Simulation summary

With r2SCAN, we obtain for an O atom (bonded to 1 In and 2 Ga; 2.60 Å from the defect) at interstitial H (charge +1; as a hydroxyl; nearest metals Ga at 2.2 Å, Ga at 2.5 Å, In at 2.7 Å, In at 2.8 Å and Ga at 2.8 Å) in a-InGaO (In:Ga = 2:1) (remark: not checked against measurements; a learned potential made the glass; without the cell's charged background, about 0.2 eV higher per unit of positive charge; with the core hole its sign may differ) an O 1s binding energy shift without final-state effects, relative to the O average in the defect-free film of -0.50 eV and an O 1s binding energy shift in the initial-state approximation, relative to the same atom without the defect of 0.15 eV. With r2SCAN, we obtain for an O atom (bonded to 4 Zn; 3.03 Å from the defect) at an O vacancy holding one H (charge +1; as H on metal; the missing O was bonded to 1 In and 3 Zn; nearest metals Zn at 2.0 Å, Zn at 2.1 Å, In at 2.4 Å, Zn at 2.8 Å and Zn at 3.4 Å) in a-InZnO (In:Zn = 1:3) (remark: not checked against measurements; a learned potential made the glass; without the cell's charged background, about 0.2 eV higher per unit of positive charge; with the core hole its sign may differ) an O 1s binding energy shift without final-state effects, relative to the O average in the defect-free film of 0.02 eV and an O 1s binding energy shift in the initial-state approximation, relative to the same atom without the defect of -0.09 eV. With r2SCAN, we obtain for an O atom (bonded to 1 In and 3 Zn; 3.32 Å from the defect) at interstitial H (charge -1; as a hydroxyl; nearest metals Zn at 2.2 Å, Zn at 2.5 Å, Zn at 2.6 Å, In at 2.8 Å and In at 2.9 Å) in amorphous In-Zn oxide (In:Zn = 1:2) (remark: not checked against measurements; a learned potential made the glass; it may ionize in a larger cell; metals trap two of the electrons, and in HSE06 such forms are almost never as stable as charge +1; without the cell's charged background, about 0.2 eV higher per unit of positive charge; with the core hole its sign may differ) an O 1s binding energy shift without final-state effects, relative to the O average in the defect-free film of 0.18 eV and an O 1s binding energy shift in the initial-state approximation, relative to the same atom without the defect of -0.33 eV. With r2SCAN, we obtain for an O atom (bonded to 3 In; 3.33 Å from the defect) at interstitial H (charge +1; as a hydroxyl; nearest metals In at 2.4 Å, In at 2.7 Å, In at 2.7 Å, In at 2.8 Å and In at 2.8 Å) in In<sub>2</sub>O<sub>3</sub> in the amorphous state (remark: not checked against measurements; a learned potential made the glass; without the cell's charged background, about 0.2 eV higher per unit of positive charge; with the core hole its sign may differ) an O 1s binding energy shift without final-state effects, relative to the O average in the defect-free film of 0.12 eV and an O 1s binding energy shift in the initial-state approximation, relative to the same atom without the defect of -0.01 eV. With r2SCAN, we obtain for an O atom (bonded to 2 In and 1 Ga; 3.68 Å from the defect) at interstitial H (charge -1; as a hydroxyl; nearest metals Zn at 2.4 Å, In at 2.6 Å, In at 2.7 Å, In at 3.0 Å and In at 3.3 Å) in amorphous indium gallium zinc oxide with an atomic ratio of In:Ga:Zn = 4:1:1 (remark: not checked against measurements; a learned potential made the glass; metals trap two of the electrons, and in HSE06 such forms are almost never as stable as charge +1; includes a lasting rearrangement of the glass; without the cell's charged background, about 0.2 eV higher per unit of positive charge; with the core hole its sign may differ) an O 1s binding energy shift without final-state effects, relative to the O average in the defect-free film of -0.03 eV and an O 1s binding energy shift in the initial-state approximation, relative to the same atom without the defect of -0.08 eV. With r2SCAN, we obtain for an O atom (bonded to 4 In; 2.54 Å from the defect) at an O vacancy holding one H (charge -1; as H on metal; the missing O was bonded to 3 In; nearest metals In at 1.7 Å, In at 1.9 Å, In at 2.2 Å, In at 3.3 Å and In at 3.7 Å) in a-InZnO (In:Zn = 2:1) (remark: not checked against measurements; a learned potential made the glass; it may ionize in a larger cell; metals trap two of the electrons, and in HSE06 such forms are almost never as stable as charge +1; without the cell's charged background, about 0.2 eV higher per unit of positive charge; with the core hole its sign may differ) an O 1s binding energy shift without final-state effects, relative to the O average in the defect-free film of 0.78 eV and an O 1s binding energy shift in the initial-state approximation, relative to the same atom without the defect of 0.09 eV. Calculations on an O atom (bonded to 3 Ga and 1 Zn; 2.55 Å from the defect) at an O vacancy with one H 2.9 Å away (charge -1; as H on metal; the missing O was bonded to 3 Ga; the metals nearest to the vacant site are Ga at 1.5 Å, Ga at 1.6 Å, Ga at 2.1 Å, Ga at 3.1 Å and Ga at 3.5 Å) in a-GaZnO (Ga:Zn = 5:1) with r2SCAN (remark: not checked against measurements; a learned potential made the glass; metals trap two of the electrons; without the cell's charged background, about 0.2 eV higher per unit of positive charge; with the core hole its sign may differ) yield an O 1s binding energy shift without final-state effects, relative to the O average in the defect-free film of -0.27 eV and an O 1s binding energy shift in the initial-state approximation, relative to the same atom without the defect of -0.09 eV. Calculations on an O atom (bonded to 4 In; 2.74 Å from the defect) at interstitial H (charge -1; as H on metal; nearest metals In at 1.9 Å, In at 2.0 Å, Zn at 2.7 Å, In at 2.9 Å and In at 3.5 Å) in amorphous In-Zn oxide (In:Zn = 5:1) with r2SCAN (remark: not checked against measurements; a learned potential made the glass; usually not the lowest form at this charge; includes a lasting rearrangement of the glass; without the cell's charged background, about 0.2 eV higher per unit of positive charge; with the core hole its sign may differ) yield an O 1s binding energy shift without final-state effects, relative to the O average in the defect-free film of 0.48 eV and an O 1s binding energy shift in the initial-state approximation, relative to the same atom without the defect of 0.30 eV. Calculations on an O atom (of a hydroxyl; neighbours Zn at 1.92 Å (which has 3 O), Zn at 2.06 Å (4 O), Ga at 2.22 Å (6 O); H at 0.968 Å; 0.97 Å from the defect) at an O vacancy holding two H (charge +2; as one H on metal and a hydroxyl; the missing O was bonded to 1 In, 1 Ga and 2 Zn; nearest metals Zn at 1.9 Å, Zn at 2.0 Å, Ga at 2.2 Å, In at 2.4 Å and Ga at 3.5 Å) in amorphous In-Ga-Zn oxide (In:Ga:Zn = 1:4:1) with r2SCAN (remark: not checked against measurements; a learned potential made the glass; the structure isn't a minimum in HSE06; without the cell's charged background, about 0.2 eV higher per unit of positive charge; with the core hole its sign may differ) yield an O 1s binding energy shift without final-state effects, relative to the O average in the defect-free film of 0.90 eV and an O 1s binding energy shift in the initial-state approximation, relative to the same atom without the defect of 1.14 eV. Calculations on an O atom (bonded to 3 In; 2.85 Å from the defect) at an O vacancy with one H 2.5 Å away (charge -1; as H on metal; the missing O was bonded to 2 In, 1 Ga and 1 Zn; the metals nearest to the vacant site are In at 1.6 Å, Ga at 1.7 Å, Zn at 2.3 Å, In at 2.6 Å and In at 3.5 Å) in amorphous indium gallium zinc oxide with an atomic ratio of In:Ga:Zn = 2:3:1 with r2SCAN (remark: not checked against measurements; a learned potential made the glass; metals trap two of the electrons, and in HSE06 such forms are almost never as stable as charge +1; without the cell's charged background, about 0.2 eV higher per unit of positive charge; with the core hole its sign may differ) yield an O 1s binding energy shift without final-state effects, relative to the O average in the defect-free film of -0.76 eV and an O 1s binding energy shift in the initial-state approximation, relative to the same atom without the defect of -0.02 eV. With r2SCAN, we obtain for an O atom (bonded to 2 In and 1 Ga; 3.00 Å from the defect) at interstitial H (charge +1; as a hydroxyl; nearest metals In at 2.4 Å, Ga at 2.4 Å, Ga at 2.5 Å, In at 2.6 Å and In at 3.8 Å) in a-InGaO (In:Ga = 1:1) (remark: not checked against measurements; a learned potential made the glass; without the cell's charged background, about 0.2 eV higher per unit of positive charge; with the core hole its sign may differ) an O 1s binding energy shift without final-state effects, relative to the O average in the defect-free film of -0.12 eV and an O 1s binding energy shift in the initial-state approximation, relative to the same atom without the defect of 0.12 eV. Calculations on an O atom (bonded to 3 In; 2.73 Å from the defect) at an O vacancy with one H 4.0 Å away (charge -1; as H on metal; the missing O was bonded to 2 In and 2 Zn; the metals nearest to the vacant site are Ga at 1.6 Å, In at 1.6 Å, Zn at 2.1 Å, Ga at 3.2 Å and Zn at 3.4 Å) in amorphous indium gallium zinc oxide with an atomic ratio of In:Ga:Zn = 3:1:1 with r2SCAN (remark: not checked against measurements; a learned potential made the glass; it may ionize in a larger cell; metals trap two of the electrons, and in HSE06 such forms are almost never as stable as charge +1; without the cell's charged background, about 0.2 eV higher per unit of positive charge; with the core hole its sign may differ) yield an O 1s binding energy shift without final-state effects, relative to the O average in the defect-free film of -0.52 eV and an O 1s binding energy shift in the initial-state approximation, relative to the same atom without the defect of -0.10 eV. Calculations on an O atom (bonded to 4 Zn; 3.98 Å from the defect) at interstitial H (charge -1; as a hydroxyl; nearest metals Zn at 2.5 Å, Zn at 2.5 Å, Zn at 2.6 Å, Zn at 2.7 Å and In at 2.9 Å) in a-InZnO (In:Zn = 1:5) with r2SCAN (remark: not checked against measurements; a learned potential made the glass; it may ionize in a larger cell; metals trap two of the electrons, and in HSE06 such forms are almost never as stable as charge +1; includes a lasting rearrangement of the glass; without the cell's charged background, about 0.2 eV higher per unit of positive charge; with the core hole its sign may differ) yield an O 1s binding energy shift without final-state effects, relative to the O average in the defect-free film of -0.01 eV and an O 1s binding energy shift in the initial-state approximation, relative to the same atom without the defect of -0.03 eV. Calculations on an O atom (bonded to 3 Ga; 3.02 Å from the defect) at an O vacancy with two H 3.5 and 4.1 Å away (charge 0; as two H on metals; the missing O was bonded to 1 In and 2 Ga; the metals nearest to the vacant site are Ga at 2.0 Å, In at 2.0 Å, Ga at 2.3 Å, In at 3.0 Å and In at 3.5 Å) in amorphous In-Ga oxide (In:Ga = 1:2) with r2SCAN (remark: not checked against measurements; a learned potential made the glass; with the core hole its sign may differ) yield an O 1s binding energy shift without final-state effects, relative to the O average in the defect-free film of 0.20 eV and an O 1s binding energy shift in the initial-state approximation, relative to the same atom without the defect of -0.04 eV. Calculations on an O atom (bonded to 3 In and 1 Ga; 2.99 Å from the defect) at interstitial H (charge -1; as H on metal; nearest metals In at 1.8 Å, In at 1.9 Å, Ga at 2.9 Å, Ga at 3.0 Å and Ga at 3.1 Å) in amorphous indium gallium zinc oxide with an atomic ratio of In:Ga:Zn = 3:2:1 with r2SCAN (remark: not checked against measurements; a learned potential made the glass; usually not the lowest form at this charge; includes a lasting rearrangement of the glass; without the cell's charged background, about 0.2 eV higher per unit of positive charge; with the core hole its sign may differ) yield an O 1s binding energy shift without final-state effects, relative to the O average in the defect-free film of 0.11 eV and an O 1s binding energy shift in the initial-state approximation, relative to the same atom without the defect of -0.03 eV. With r2SCAN, we obtain for an O atom (bonded to 1 In, 1 Ga and 2 Zn; 2.60 Å from the defect) at interstitial H (charge +1; as a hydroxyl; nearest metals Ga at 2.4 Å, Zn at 2.6 Å, Zn at 2.7 Å, In at 2.7 Å and Ga at 3.0 Å) in amorphous indium gallium zinc oxide with an atomic ratio of In:Ga:Zn = 2:1:3 (remark: not checked against measurements; a learned potential made the glass; without the cell's charged background, about 0.2 eV higher per unit of positive charge; with the core hole its sign may differ) an O 1s binding energy shift without final-state effects, relative to the O average in the defect-free film of 0.27 eV and an O 1s binding energy shift in the initial-state approximation, relative to the same atom without the defect of 0.09 eV. With r2SCAN, we obtain for an O atom (bonded to 1 In and 3 Zn; 2.83 Å from the defect) at an O vacancy with one H 2.5 Å away (charge -1; as H on metal; the missing O was bonded to 2 In and 2 Zn; the metals nearest to the vacant site are In at 1.6 Å, In at 1.9 Å, In at 2.5 Å, Zn at 2.5 Å and Zn at 2.8 Å) in amorphous In-Ga-Zn oxide (In:Ga:Zn = 5:1:6) (remark: not checked against measurements; a learned potential made the glass; it may ionize in a larger cell; metals trap two of the electrons, and in HSE06 such forms are almost never as stable as charge +1; includes a lasting rearrangement of the glass; without the cell's charged background, about 0.2 eV higher per unit of positive charge; with the core hole its sign may differ) an O 1s binding energy shift without final-state effects, relative to the O average in the defect-free film of 0.52 eV and an O 1s binding energy shift in the initial-state approximation, relative to the same atom without the defect of 0.20 eV. Calculations on an O atom (bonded to 3 In; 2.85 Å from the defect) at interstitial H (charge -1; as a hydroxyl; nearest metals In at 2.5 Å, In at 2.6 Å, In at 2.8 Å, In at 3.0 Å and In at 3.3 Å) in a-InGaO (In:Ga = 3:1) with r2SCAN (remark: not checked against measurements; a learned potential made the glass; it may ionize in a larger cell; metals trap two of the electrons, and in HSE06 such forms are almost never as stable as charge +1; without the cell's charged background, about 0.2 eV higher per unit of positive charge; with the core hole its sign may differ) yield an O 1s binding energy shift without final-state effects, relative to the O average in the defect-free film of -0.26 eV and an O 1s binding energy shift in the initial-state approximation, relative to the same atom without the defect of 0.02 eV. Calculations on an O atom (bonded to 2 Ga and 2 Zn; 2.47 Å from the defect) (the higher in shift of 2 such) at an O vacancy with one H 2.5 Å away (charge -1; as H on metal; the missing O was bonded to 2 Ga and 2 Zn; the metals nearest to the vacant site are Zn at 1.6 Å, Ga at 2.1 Å, Ga at 2.2 Å, Zn at 2.4 Å and Ga at 3.6 Å) in a-GaZnO (Ga:Zn = 2:1) with r2SCAN (remark: not checked against measurements; a learned potential made the glass; metals trap two of the electrons; without the cell's charged background, about 0.2 eV higher per unit of positive charge; with the core hole its sign may differ) yield an O 1s binding energy shift without final-state effects, relative to the O average in the defect-free film of -0.19 eV and an O 1s binding energy shift in the initial-state approximation, relative to the same atom without the defect of -0.14 eV. With r2SCAN, we obtain for an O atom (neighbours Ga at 1.81 Å (which has 4 O), Ga at 1.86 Å (4 O), Ga at 1.93 Å (5 O)) in a-InGaO (In:Ga = 1:5) (undefected host, quenched structure no. 5) (remark: not checked against measurements; a learned potential made the glass) an O 1s binding energy shift without final-state effects, relative to the O average in the defect-free film of -0.14 eV. With r2SCAN, we obtain for an O atom (bonded to 3 Ga and 1 Zn; 3.48 Å from the defect) at interstitial H (charge -1; as a hydroxyl; nearest metals Ga at 2.5 Å, Ga at 2.6 Å, Zn at 2.6 Å, Zn at 2.9 Å and Zn at 3.4 Å) in a-GaZnO (Ga:Zn = 1:1) (remark: not checked against measurements; a learned potential made the glass; metals trap two of the electrons; includes a lasting rearrangement of the glass; without the cell's charged background, about 0.2 eV higher per unit of positive charge; with the core hole its sign may differ) an O 1s binding energy shift without final-state effects, relative to the O average in the defect-free film of -0.07 eV and an O 1s binding energy shift in the initial-state approximation, relative to the same atom without the defect of 0.08 eV. Calculations on an O atom (bonded to 2 In, 1 Ga and 1 Zn; 3.10 Å from the defect) at an O vacancy with one H 3.8 Å away (charge -1; as H on metal; the missing O was bonded to 1 Ga and 2 Zn; the metals nearest to the vacant site are In at 1.6 Å, In at 1.8 Å, Zn at 1.9 Å, Zn at 3.5 Å and In at 3.6 Å) in amorphous indium gallium zinc oxide with an atomic ratio of In:Ga:Zn = 5:1:3 with r2SCAN (remark: not checked against measurements; a learned potential made the glass; it may ionize in a larger cell; metals trap two of the electrons, and in HSE06 such forms are almost never as stable as charge +1; without the cell's charged background, about 0.2 eV higher per unit of positive charge; with the core hole its sign may differ) yield an O 1s binding energy shift without final-state effects, relative to the O average in the defect-free film of 0.82 eV and an O 1s binding energy shift in the initial-state approximation, relative to the same atom without the defect of 0.03 eV. With r2SCAN, we obtain for an O atom (bonded to 4 Zn; 3.48 Å from the defect) at an O vacancy holding one H (charge +1; as H on metal; the missing O was bonded to 2 Ga and 1 Zn; nearest metals Ga at 1.9 Å, Ga at 2.0 Å, Zn at 2.6 Å, Zn at 3.0 Å and Zn at 3.4 Å) in a-GaZnO (Ga:Zn = 1:5) (remark: not checked against measurements; a learned potential made the glass; without the cell's charged background, about 0.2 eV higher per unit of positive charge; with the core hole its sign may differ) an O 1s binding energy shift without final-state effects, relative to the O average in the defect-free film of 0.48 eV and an O 1s binding energy shift in the initial-state approximation, relative to the same atom without the defect of 0.10 eV. Calculations on an O atom (neighbours Zn at 1.90 Å (which has 4 O), Zn at 1.98 Å (4 O), Zn at 2.00 Å (4 O), In at 2.13 Å (5 O)) in a-InZnO (In:Zn = 1:1) (undefected host, quenched structure no. 7) with r2SCAN (remark: not checked against measurements; a learned potential made the glass) yield an O 1s binding energy shift without final-state effects, relative to the O average in the defect-free film of -0.09 eV.